Relaxed structures from a DFT study of AlAs (F-43m); in shear on (001) along [100]

They can include metastable forms, forms that only their symmetry keeps from distorting, and reference structures, such as a clean host or a free molecule. Many lattices were held, and may come from another functional.

The crystal (AlAs), relaxed in r2SCAN with its shear strain held at 1.4% and its other strains free:
{"group": "C2", "cell": {"a": 5.673, "b": 5.674, "c": 3.985, "beta": 134.58}, "sites": [["Al", "2a", 0, 0.001, 0], ["As", "2b", 0, 0.749, 0.5]]}

The crystal (AlAs), relaxed in r2SCAN with its shear strain held at 3.5% and its other strains free:
{"group": "C2", "cell": {"a": 5.671, "b": 5.672, "c": 3.944, "beta": 133.92}, "sites": [["Al", "2a", 0, 0.0025, 0], ["As", "2b", 0, 0.7475, 0.5]]}

The crystal (AlAs), relaxed in r2SCAN with its shear strain held at 7% and its other strains free:
{"group": "C2", "cell": {"a": 5.664, "b": 5.661, "c": 3.88, "beta": 132.74}, "sites": [["Al", "2a", 0, 0.0049, 0], ["As", "2b", 0, 0.7451, 0.5]]}

The crystal (AlAs), relaxed in r2SCAN with its shear strain held at 10.5% and its other strains free:
{"group": "C2", "cell": {"a": 5.647, "b": 5.646, "c": 3.82, "beta": 131.39}, "sites": [["Al", "2a", 0, 0.0074, 0], ["As", "2b", 0, 0.7426, 0.5]]}

The crystal (AlAs), relaxed in r2SCAN with its shear strain held at 14% and its other strains free:
{"group": "C2", "cell": {"a": 5.625, "b": 5.625, "c": 3.764, "beta": 129.91}, "sites": [["Al", "2a", 0, 0.0097, 0], ["As", "2b", 0, 0.7403, 0.5]]}

The crystal (AlAs), relaxed in r2SCAN with its shear strain held at 17.5% and its other strains free:
{"group": "C2", "cell": {"a": 5.595, "b": 5.604, "c": 3.714, "beta": 128.28}, "sites": [["Al", "2a", 0, 0.0121, 0], ["As", "2b", 0, 0.7379, 0.5]]}

The crystal (AlAs), relaxed in r2SCAN with its shear strain held at 21% and its other strains free:
{"group": "C2", "cell": {"a": 5.556, "b": 5.585, "c": 3.666, "beta": 126.53}, "sites": [["Al", "2a", 0, 0.0142, 0], ["As", "2b", 0, 0.7358, 0.5]]}

The crystal (AlAs), relaxed in r2SCAN with its shear strain held at 24.5% and its other strains free:
{"group": "C2", "cell": {"a": 5.507, "b": 5.572, "c": 3.614, "beta": 124.72}, "sites": [["Al", "2a", 0, 0.017, 0], ["As", "2b", 0, 0.733, 0.5]]}

The crystal (AlAs), relaxed in r2SCAN with its shear strain held at 28% and its other strains free:
{"group": "C2", "cell": {"a": 5.461, "b": 5.553, "c": 3.56, "beta": 122.94}, "sites": [["Al", "2a", 0, 0.0203, 0], ["As", "2b", 0, 0.7297, 0.5]]}

The crystal (AlAs), relaxed in r2SCAN with its shear strain held at 35% and its other strains free:
{"group": "C2", "cell": {"a": 5.351, "b": 5.533, "c": 3.451, "beta": 119.17}, "sites": [["Al", "2a", 0, 0.028, 0], ["As", "2b", 0, 0.722, 0.5]]}

The crystal (AlAs), relaxed in r2SCAN with its shear strain held at 38.5% and its other strains free:
{"group": "C2", "cell": {"a": 3.906, "b": 6.472, "c": 3.267, "beta": 105.27}, "sites": [["Al", "2a", 0, 0.0293, 0], ["As", "2b", 0, 0.7207, 0.5]]}

The crystal (AlAs), relaxed in r2SCAN with its shear strain held at 31.5% and its other strains free:
{"group": "C2", "cell": {"a": 5.402, "b": 5.542, "c": 3.508, "beta": 121.01}, "sites": [["Al", "2a", 0, 0.0237, 0], ["As", "2b", 0, 0.7263, 0.5]]}

The crystal (AlAs), relaxed in PBEsol with its shear strain held at 1.4% and its other strains free:
{"group": "C2", "cell": {"a": 5.674, "b": 5.674, "c": 3.985, "beta": 134.58}, "sites": [["Al", "2a", 0, 0.001, 0], ["As", "2b", 0, 0.749, 0.5]]}

The crystal (AlAs), relaxed in PBEsol with its shear strain held at 3.5% and its other strains free:
{"group": "C2", "cell": {"a": 5.671, "b": 5.672, "c": 3.944, "beta": 133.92}, "sites": [["Al", "2a", 0, 0.0027, 0], ["As", "2b", 0, 0.7473, 0.5]]}

The crystal (AlAs), relaxed in PBEsol with its shear strain held at 7% and its other strains free:
{"group": "C2", "cell": {"a": 5.663, "b": 5.658, "c": 3.88, "beta": 132.73}, "sites": [["Al", "2a", 0, 0.0053, 0], ["As", "2b", 0, 0.7447, 0.5]]}

The crystal (AlAs), relaxed in PBEsol with its shear strain held at 10.5% and its other strains free:
{"group": "C2", "cell": {"a": 5.644, "b": 5.641, "c": 3.82, "beta": 131.36}, "sites": [["Al", "2a", 0, 0.008, 0], ["As", "2b", 0, 0.742, 0.5]]}

The crystal (AlAs), relaxed in PBEsol with its shear strain held at 14% and its other strains free:
{"group": "C2", "cell": {"a": 5.621, "b": 5.62, "c": 3.764, "beta": 129.87}, "sites": [["Al", "2a", 0, 0.0105, 0], ["As", "2b", 0, 0.7395, 0.5]]}

The crystal (AlAs), relaxed in PBEsol with its shear strain held at 17.5% and its other strains free:
{"group": "C2", "cell": {"a": 5.591, "b": 5.597, "c": 3.709, "beta": 128.3}, "sites": [["Al", "2a", 0, 0.0132, 0], ["As", "2b", 0, 0.7368, 0.5]]}

The crystal (AlAs), relaxed in PBEsol with its shear strain held at 21% and its other strains free:
{"group": "C2", "cell": {"a": 5.555, "b": 5.562, "c": 3.657, "beta": 126.62}, "sites": [["Al", "2a", 0, 0.0164, 0], ["As", "2b", 0, 0.7336, 0.5]]}

The crystal (AlAs), relaxed in PBEsol with its shear strain held at 24.5% and its other strains free:
{"group": "C2", "cell": {"a": 5.533, "b": 5.519, "c": 3.602, "beta": 125.1}, "sites": [["Al", "2a", 0, 0.0205, 0], ["As", "2b", 0, 0.7295, 0.5]]}

The crystal (AlAs), relaxed in PBEsol with its shear strain held at 31.5% and its other strains free:
{"group": "C2", "cell": {"a": 5.539, "b": 5.379, "c": 3.492, "beta": 122.49}, "sites": [["Al", "2a", 0, 0.0314, 0], ["As", "2b", 0, 0.7186, 0.5]]}

The crystal (AlAs), relaxed in PBEsol with its shear strain held at 28% and its other strains free:
{"group": "C2", "cell": {"a": 5.526, "b": 5.455, "c": 3.548, "beta": 123.7}, "sites": [["Al", "2a", 0, 0.0255, 0], ["As", "2b", 0, 0.7245, 0.5]]}

The crystal (AlAs), relaxed in RPBE with its shear strain held at 1.4% and its other strains free:
{"group": "C2", "cell": {"a": 5.768, "b": 5.768, "c": 4.051, "beta": 134.59}, "sites": [["Al", "2a", 0, 0.0009, 0], ["As", "2b", 0, 0.7491, 0.5]]}

The crystal (AlAs), relaxed in RPBE with its shear strain held at 3.5% and its other strains free:
{"group": "C2", "cell": {"a": 5.765, "b": 5.766, "c": 4.009, "beta": 133.93}, "sites": [["Al", "2a", 0, 0.0023, 0], ["As", "2b", 0, 0.7477, 0.5]]}

The crystal (AlAs), relaxed in RPBE with its shear strain held at 7% and its other strains free:
{"group": "C2", "cell": {"a": 5.758, "b": 5.755, "c": 3.945, "beta": 132.74}, "sites": [["Al", "2a", 0, 0.0047, 0], ["As", "2b", 0, 0.7453, 0.5]]}

The crystal (AlAs), relaxed in RPBE with its shear strain held at 10.5% and its other strains free:
{"group": "C2", "cell": {"a": 5.741, "b": 5.743, "c": 3.883, "beta": 131.39}, "sites": [["Al", "2a", 0, 0.007, 0], ["As", "2b", 0, 0.743, 0.5]]}

The crystal (AlAs), relaxed in RPBE with its shear strain held at 14% and its other strains free:
{"group": "C2", "cell": {"a": 5.721, "b": 5.725, "c": 3.826, "beta": 129.95}, "sites": [["Al", "2a", 0, 0.0092, 0], ["As", "2b", 0, 0.7408, 0.5]]}

The crystal (AlAs), relaxed in RPBE with its shear strain held at 17.5% and its other strains free:
{"group": "C2", "cell": {"a": 5.69, "b": 5.705, "c": 3.775, "beta": 128.31}, "sites": [["Al", "2a", 0, 0.0113, 0], ["As", "2b", 0, 0.7387, 0.5]]}

The crystal (AlAs), relaxed in RPBE with its shear strain held at 21% and its other strains free:
{"group": "C2", "cell": {"a": 5.656, "b": 5.691, "c": 3.726, "beta": 126.61}, "sites": [["Al", "2a", 0, 0.0134, 0], ["As", "2b", 0, 0.7366, 0.5]]}

The crystal (AlAs), relaxed in RPBE with its shear strain held at 24.5% and its other strains free:
{"group": "C2", "cell": {"a": 5.606, "b": 5.68, "c": 3.674, "beta": 124.8}, "sites": [["Al", "2a", 0, 0.016, 0], ["As", "2b", 0, 0.734, 0.5]]}

The crystal (AlAs), relaxed in RPBE with its shear strain held at 28% and its other strains free:
{"group": "C2", "cell": {"a": 5.542, "b": 5.663, "c": 3.619, "beta": 122.86}, "sites": [["Al", "2a", 0, 0.0192, 0], ["As", "2b", 0, 0.7308, 0.5]]}

The crystal (AlAs), relaxed in RPBE with its shear strain held at 35% and its other strains free:
{"group": "C2", "cell": {"a": 5.391, "b": 5.674, "c": 3.483, "beta": 118.95}, "sites": [["Al", "2a", 0, 0.0286, 0], ["As", "2b", 0, 0.7214, 0.5]]}

The crystal (AlAs), relaxed in RPBE with its shear strain held at 33.25% and its other strains free:
{"group": "C2", "cell": {"a": 5.437, "b": 5.659, "c": 3.526, "beta": 119.94}, "sites": [["Al", "2a", 0, 0.0258, 0], ["As", "2b", 0, 0.7242, 0.5]]}

The crystal (AlAs), relaxed in RPBE with its shear strain held at 31.5% and its other strains free:
{"group": "C2", "cell": {"a": 5.476, "b": 5.66, "c": 3.559, "beta": 120.93}, "sites": [["Al", "2a", 0, 0.0235, 0], ["As", "2b", 0, 0.7265, 0.5]]}
